DFT results

Within HSE06, RbLiCuP (rubidium lithium copper phosphide) (P21/m, no. 11) is found to have a ρ of 3.192 g/cm³, an average nearest-neighbor distance ⟨dNN⟩ of 2.590 Å, a unit-cell parameter a of 6.183 Å, a unit-cell parameter b of 4.908 Å, a unit-cell parameter c of 6.428 Å and a β (conventional cell) of 94.49 °.
Within PBEsol, FeNi2Au (R-3m) is found to have a ρ of 12.20 g/cm³, an average nearest-neighbor distance ⟨dNN⟩ of 2.489 Å, a unit-cell parameter a of 2.652 Å, a unit-cell parameter c of 24.82 Å and a mean bond length between the Ni site and its 12 nearest neighbours of 2.614 Å.
Within r2SCAN, Ni6BBi2 (Fm-3m) (-0.5% uniaxial strain along [110]) is found to have a ρ of 11.06 g/cm³, an average nearest-neighbor distance ⟨dNN⟩ of 2.142 Å, a shortest B nearest-neighbour distance of 1.972 Å, a distance from boron to the furthest atom in its first coordination sphere of 1.973 Å and an average Poisson strain of 0.228 %.
Within PBEsol, Sc2NiAg (P4/mmm) is found to have a ρ of 6.158 g/cm³, an average nearest-neighbor distance ⟨dNN⟩ of 2.772 Å, a unit-cell parameter a of 3.188 Å, a unit-cell parameter c of 6.806 Å and a mean bond length between the Ni site and its 8 nearest neighbours of 2.717 Å.
Within PBEsol, inverse Heusler Ti2FeGa (F-43m) is found to have a ρ of 6.811 g/cm³, an average nearest-neighbor distance ⟨dNN⟩ of 2.597 Å, a unit-cell parameter a of 5.998 Å and a mean bond length between the Ti site and its 8 nearest neighbours of 2.597 Å.
the Pt-Co compound Pt3Co2 (Cmmm, no. 65) was studied in PBEsol, where its ρ equals 17.37 g/cm³, its average nearest-neighbor distance ⟨dNN⟩ equals 2.492 Å, its unit-cell parameter a equals 3.988 Å, its unit-cell parameter b equals 12.58 Å, its unit-cell parameter c equals 2.680 Å and its mean first-shell distance at the Pt site equals 2.730 Å.
AgIn6Sb (silver indium antimonide) (P4/mmm, no. 123) was studied in r2SCAN, where its ρ equals 7.532 g/cm³, its average nearest-neighbor distance ⟨dNN⟩ equals 3.216 Å, its unit-cell parameter a equals 4.788 Å, its unit-cell parameter c equals 8.832 Å and its mean bond length between the Sb site and its 12 nearest neighbours equals 3.358 Å.
Within rev-vdW-DF2, P (elemental phosphorus) (Cmme, no. 67) is found to have a ρ of 2.806 g/cm³, an average nearest-neighbor distance ⟨dNN⟩ of 2.186 Å, a unit-cell parameter a of 3.253 Å, a unit-cell parameter b of 5.618 Å, a unit-cell parameter c of 4.011 Å and a mean first-shell distance at the P site of 2.186 Å. When P (white (cubic), I-43m) is measured, the density is 1.83 g/cm³.
SnSe (tin(II) selenide) (P63mc, no. 186) was studied in PBEsol, where its ρ equals 4.989 g/cm³, its average nearest-neighbor distance ⟨dNN⟩ equals 2.892 Å, its unit-cell parameter a equals 5.018 Å, its unit-cell parameter c equals 6.033 Å and its d_min(Sn–any atom) equals 2.892 Å. As measured, SnSe (Pnma) has a density of 6.18 g/cm³ (theoretical (fully dense) density).
PbGe3Se2Te2 (Fmm2) was studied in r2SCAN, where its ρ equals 6.077 g/cm³, its average nearest-neighbor distance ⟨dNN⟩ equals 2.734 Å, its unit-cell parameter a equals 8.219 Å, its unit-cell parameter b equals 11.90 Å, its unit-cell parameter c equals 9.367 Å and its mean bond length between the Ge site and its 6 nearest neighbours equals 3.092 Å.
Within r2SCAN, the Ta-Mo-Co compound TaMoCo (P3m1, no. 156) is found to have a ρ of 12.20 g/cm³, an average nearest-neighbor distance ⟨dNN⟩ of 2.692 Å, a unit-cell parameter a of 2.767 Å, a unit-cell parameter c of 6.894 Å and a mean bond length between the Ta site and its 12 nearest neighbours of 2.818 Å.
ScRhH6 (scandium rhodium hydride) (R-3m, no. 166) was studied in r2SCAN, where its ρ equals 4.369 g/cm³, its average nearest-neighbor distance ⟨dNN⟩ equals 1.712 Å, its unit-cell parameter a equals 4.208 Å, its unit-cell parameter c equals 11.45 Å and its mean bond length between the Sc site and its 12 nearest neighbours equals 2.308 Å.
HgNaN3O6 (R3, no. 146) was studied in HSE06, where its ρ equals 3.641 g/cm³, its average nearest-neighbor distance ⟨dNN⟩ equals 1.457 Å, its unit-cell parameter a equals 7.306 Å, its unit-cell parameter c equals 10.70 Å and its mean bond length between the Na site and its 6 nearest neighbours equals 2.475 Å.
Within PBEsol, the Cr-Cu compound CrCu4 (P-1, no. 2) (remark: not the ground state) is found to have a ρ of 8.567 g/cm³, an average nearest-neighbor distance ⟨dNN⟩ of 2.533 Å, a unit-cell parameter a of 3.634 Å, a unit-cell parameter b of 4.418 Å, a unit-cell parameter c of 4.429 Å and a mean bond length between the Cu site and its 12 nearest neighbours of 2.560 Å.
CsLuCdSe3 (Cmcm) was studied in r2SCAN, where its ρ equals 5.798 g/cm³, its average nearest-neighbor distance ⟨dNN⟩ equals 2.829 Å, its unit-cell parameter a equals 4.218 Å, its unit-cell parameter b equals 16.16 Å, its unit-cell parameter c equals 11.04 Å and its mean first-shell distance at the Se site equals 2.781 Å.
Within r2SCAN, ordered AlAs0.75Sb0.25 (R3m, no. 160) is found to have a ρ of 3.857 g/cm³, an average nearest-neighbor distance ⟨dNN⟩ of 2.481 Å, a unit-cell parameter a of 4.102 Å, a unit-cell parameter c of 40.28 Å and a mean bond length between the Al site and its 4 nearest neighbours of 2.515 Å.
AuAgSn4 (C2/m) was studied in r2SCAN, where its ρ equals 8.831 g/cm³, its average nearest-neighbor distance ⟨dNN⟩ equals 2.763 Å, its unit-cell parameter a equals 7.266 Å, its unit-cell parameter b equals 5.548 Å, its unit-cell parameter c equals 7.273 Å and its β (conventional cell) equals 90.22 °.
InSb (indium(III) antimonide) (R-3m, no. 166) was studied in PBEsol, where its ρ equals 7.136 g/cm³, its average nearest-neighbor distance ⟨dNN⟩ equals 3.019 Å, its unit-cell parameter a equals 4.264 Å, its unit-cell parameter c equals 10.49 Å and its mean bond length between the In site and its 3 nearest neighbours equals 3.019 Å. In experiments on InSb (cubic, F-43m), the density is 5.775 g/cm³ (300 K).
the Pt-Ag compound PtAg3 (P63/mmc, no. 194) (starting from the P63/mmc structure) was studied in r2SCAN, where its ρ equals 11.78 g/cm³, its average nearest-neighbor distance ⟨dNN⟩ equals 2.673 Å, its unit-cell parameter a equals 4.546 Å, its unit-cell parameter c equals 8.173 Å and its d_min(Pt–any atom) equals 2.625 Å.
the Mn-Co-Ga compound Mn2Co3Ga (Cmmm, no. 65) was studied in PBEsol, where its ρ equals 8.840 g/cm³, its average nearest-neighbor distance ⟨dNN⟩ equals 2.422 Å, its unit-cell parameter a equals 3.946 Å, its unit-cell parameter b equals 11.86 Å, its unit-cell parameter c equals 2.861 Å and its mean bond length between the Ga site and its 14 nearest neighbours equals 2.607 Å.
HgCd3S4 (R3m) was studied in PBEsol, where its ρ equals 5.533 g/cm³, its average nearest-neighbor distance ⟨dNN⟩ equals 2.529 Å, its unit-cell parameter a equals 4.137 Å, its unit-cell parameter c equals 40.47 Å and its mean bond length between the Cd site and its 4 nearest neighbours equals 2.528 Å.
Within r2SCAN, Ba3GeAlSn2 (Imm2, no. 44) is found to have a ρ of 5.065 g/cm³, an average nearest-neighbor distance ⟨dNN⟩ of 3.051 Å, a unit-cell parameter a of 4.581 Å, a unit-cell parameter b of 5.232 Å, a unit-cell parameter c of 20.49 Å and a mean bond length between the Ge site and its 3 nearest neighbours of 2.691 Å.
Within r2SCAN, Zn2CdTe3 (Cmc21) is found to have a ρ of 5.645 g/cm³, an average nearest-neighbor distance ⟨dNN⟩ of 2.679 Å, a unit-cell parameter a of 13.26 Å, a unit-cell parameter b of 7.659 Å, a unit-cell parameter c of 7.254 Å and a mean bond length between the Te site and its 4 nearest neighbours of 2.715 Å.
Within r2SCAN, Lu4P3Bi (Pm-3m, no. 221) is found to have a ρ of 8.893 g/cm³, an average nearest-neighbor distance ⟨dNN⟩ of 2.860 Å, a unit-cell parameter a of 5.719 Å and a mean bond length between the Lu site and its 6 nearest neighbours of 2.860 Å.